Simulation summary

r2SCAN predicts that a native oxygen interstitial complexed with a silicon-for-hafnium substitution in hafnium(IV) oxide (HfO2) [Pca21] (charge +2, at a 3-fold site of O, C1 symmetry, atom: the defect's Si, with 5 O as neighbours) has a largest wavenumber from the one-atom partial Hessian (rest of the lattice frozen) of 661 cm-1, a single-atom vibrational frequency along the axis of intermediate stiffness with all other atoms frozen of 613 cm-1 and a lowest principal Einstein frequency of the atom with the rest of the lattice held fixed of 494 cm-1.
r2SCAN predicts that aluminum at an interstitial site in elemental silicon (Si) (charge +2, Td symmetry, atom: the defect's Al, with 10 Si as neighbours) has a largest wavenumber from the one-atom partial Hessian (rest of the lattice frozen) of 276 cm-1, a single-atom vibrational frequency along the axis of intermediate stiffness with all other atoms frozen of 275 cm-1, a lowest principal Einstein frequency of the atom with the rest of the lattice held fixed of 275 cm-1 and a highest single-atom vibrational wavenumber in a 64-site cell with one k-point and all other atoms frozen of 278 cm-1.
r2SCAN gives Al on In's site next to Si on In's site in bixbyite In2O3 [Ia-3] (charge +1, C1 symmetry, atom: the defect's Al, with 5 O as neighbours) (remark: the structure may be metastable in r2SCAN; the defect has a further local mode, which wasn't calculated) a largest wavenumber from the one-atom partial Hessian (rest of the lattice frozen) of 439 cm-1, a single-atom vibrational frequency along the axis of intermediate stiffness with all other atoms frozen of 415 cm-1 and a lowest principal Einstein frequency of the atom with the rest of the lattice held fixed of 350 cm-1.
r2SCAN predicts that a sulfur-for-arsenic substitution complexed with a carbon-for-arsenic substitution in gallium monoarsenide (GaAs) (charge 0, Cs symmetry, atom: the defect's C, with 4 Ga as neighbours) has a largest wavenumber from the one-atom partial Hessian (rest of the lattice frozen) of 566 cm-1, a single-atom vibrational frequency along the axis of intermediate stiffness with all other atoms frozen of 550 cm-1 and a lowest principal Einstein frequency of the atom with the rest of the lattice held fixed of 523 cm-1.
r2SCAN predicts that a gallium-for-silicon substitution complexed with a chlorine-for-carbon substitution in 4H-carborundum (4H polytype, charge -1, C1 but nearly Cs symmetry, atom: the defect's Cl, with 3 Si and 1 Ga as neighbours) has a largest wavenumber from the one-atom partial Hessian (rest of the lattice frozen) of 325 cm-1, a single-atom vibrational frequency along the axis of intermediate stiffness with all other atoms frozen of 291 cm-1 and a lowest principal Einstein frequency of the atom with the rest of the lattice held fixed of 239 cm-1.
r2SCAN predicts that substitutional tin complexed with substitutional nitrogen in cubic diamond (carbon) (charge 0, Cs symmetry, atom: the defect's N, with 2 C and 1 Sn as neighbours) has a largest wavenumber from the one-atom partial Hessian (rest of the lattice frozen) of 1072 cm-1, a single-atom vibrational frequency along the axis of intermediate stiffness with all other atoms frozen of 1036 cm-1 and a lowest principal Einstein frequency of the atom with the rest of the lattice held fixed of 677 cm-1.
RPBE at r2SCAN's lattice gives a silicon-for-aluminum substitution complexed with a nitrogen-for-oxygen substitution in rhombohedral lanthanum aluminium oxide (charge +1, C1 symmetry, atom: the defect's N, with 1 Si, 1 Al and 3 La as neighbours) a largest wavenumber from the one-atom partial Hessian (rest of the lattice frozen) of 659 cm-1.
r2SCAN gives a magnesium-for-zirconium substitution in m-zirconium(IV) oxide (charge 0, C1 symmetry, atom: the defect's Mg, with 7 O as neighbours) a largest wavenumber from the one-atom partial Hessian (rest of the lattice frozen) of 382 cm-1, a single-atom vibrational frequency along the axis of intermediate stiffness with all other atoms frozen of 270 cm-1 and a lowest principal Einstein frequency of the atom with the rest of the lattice held fixed of 259 cm-1.
HSE06 at r2SCAN's lattice gives an oxygen vacancy complexed with a silicon-on-hafnium antisite defect in zircon-type hafnium(IV) silicate (charge -2, C1 symmetry, atom: the defect's Si, with 3 O as neighbours) a largest wavenumber from the one-atom partial Hessian (rest of the lattice frozen) of 333 cm-1.
r2SCAN gives a boron-for-aluminum substitution complexed with a boron-for-aluminum substitution in aluminium nitride (AlN) (charge +1, C1 symmetry, atom: the defect's B with the shorter distance to its nearest N, with 3 N as neighbours) a largest wavenumber from the one-atom partial Hessian (rest of the lattice frozen) of 822 cm-1, a single-atom vibrational frequency along the axis of intermediate stiffness with all other atoms frozen of 816 cm-1 and a lowest principal Einstein frequency of the atom with the rest of the lattice held fixed of 660 cm-1.
r2SCAN gives substitutional antimony complexed with substitutional phosphorus in germanium (Ge) (at the measured lattice, charge 0, C3v symmetry, atom: the defect's P, with 3 Ge as neighbours) a largest wavenumber from the one-atom partial Hessian (rest of the lattice frozen) of 338 cm-1, a single-atom vibrational frequency along the axis of intermediate stiffness with all other atoms frozen of 338 cm-1 and a lowest principal Einstein frequency of the atom with the rest of the lattice held fixed of 165 cm-1.
r2SCAN gives an oxygen-for-phosphorus substitution complexed with a magnesium-for-gallium substitution in gallium monophosphide (GaP) (charge -1, Cs symmetry, atom: the defect's Mg, with 1 O and 3 P as neighbours) a largest wavenumber from the one-atom partial Hessian (rest of the lattice frozen) of 341 cm-1, a single-atom vibrational frequency along the axis of intermediate stiffness with all other atoms frozen of 266 cm-1 and a lowest principal Einstein frequency of the atom with the rest of the lattice held fixed of 247 cm-1.